[r²SCAN+rVV10] methylated a-SiO2 (SiOCH model) with 2.8 Si-CH3 and 1.4 OH per nm², bis(ethylcyclopentadienyl)ruthenium adsorbed on a full inhibitor layer of octylphosphonic acid (bound by OctPO3H2 + OH* → PC8H18O3* + H2O; 0.7 per nm²), 1.45 nm² surface unit cell (remark: one patch of a glass that a learned potential made; the slab may have a lower form): d_min(H_molecule–O_surface) = 2.28 Å, vertical position of the precursor's Ru atom relative to the topmost non-hydrogen atom of the unperturbed layer, positive above = -0.3 Å, net Bader charge of the adsorbed molecule = 0.00 e